At the r2SCAN meta-GGA level, AuNi₂Sn (Fm3̄m, #225) shows a lattice constant a of 6.135 Å, a density of 12.46 g/cm³ and a mean distance to the nearest neighbour of 2.656 Å. At the evGW@r2SCAN level, calcium dioxide (C2/c, #15) (-4.5% equibiaxial strain in (001), other strain components zero) shows a theoretical smallest direct gap of 7.565 eV. According to MACE-MPA-0 (machine-learned potential), Al₃As₂InN₂ (P3m1, #156) (shear strain of +3.6% between the [11̄00] and [112̄0] directions) has an energy relative to the unstrained cell of 1.685 meV/atom and a shear stress of 0.844 GPa. At the r2SCAN meta-GGA level, AgGa₂Sc₃ (P4/mmm, #123) shows a volume of 19 Å³ per atom. At the optB88-vdW level, HfS₅SeSn₂ (Cm, #8) (ε_[001] = -3%, uniaxial) shows a theoretical band gap of 0.3 eV. According to r2SCAN meta-GGA, TiAg2 (I4/mmm) has a density of states within about 0.2 eV of the Fermi level of 0.461 states/eV per atom, a mean Fermi velocity of 3.792 10⁵ m/s, a spin polarisation near the Fermi level of 34.88 %, a largest spin moment on one atom of 0.630 μB and an energy relative to the P4/nmm structure of 87.32 meV/atom. According to r2SCAN meta-GGA, YAlCO (P63mc) has a volume of 13 Å³ per atom. At the PET-MAD-S 1.6 (machine-learned potential) level, CGaV₂ (R3̄m, #166) shows an energy of formation of -0.6 eV per atom.